DFT results

H-capped Ge(100)-(2×1) dimer surface, one H per dimer atom, after F substitution of 6.3 H per square nanometre, in-plane supercell area: 1.28 nm2
functional: r2SCAN+rVV10
avg. Bader partial charge, added F on 1 Ge: -0.69 e
average F–Ge bond length of added F bonded to 1 Ge: 1.733 Å

monoclinic HfO2 in P21/c, Ta_Hf-S_O, charge 0, spin 1/2, on the O site with 3 Hf at a mean 2.08 Å, about C1 symmetry, nucleus: Hf with 7 O at 2.04 to 2.23 Å, 3.49 Å from the atom with the most spin
functional: PBEsol on HSE06 geometries
remark: hardly checked against measurements for such a metal; the isotropic part lacks core polarization
isotropic component of the ¹⁷⁷Hf hyperfine tensor: 12.4 MHz
dipolar ¹⁷⁷Hf hyperfine coupling constant T (A∥ = a_iso + 2T): -0.42 MHz

C2H4(ads) → CH2CH(ads) + H(ads) on the Ir(100) surface
functional: RPBE//rev-vdW-DF2
remark: not checked against measurements
reaction energy with each species adsorbed separately: -0.20 eV

ligand-exchange pathway from InH(CH3)2 + SiH4 to InH2(CH3) + SiH3CH3 in the gas phase
functional: PBE0-D3(BJ)//ωB97X-D3(BJ)
remark: not checked against measurements
activation enthalpy ΔH‡ at 298 K for the singlet pathway from isolated reactants: 112.2 kJ mol⁻¹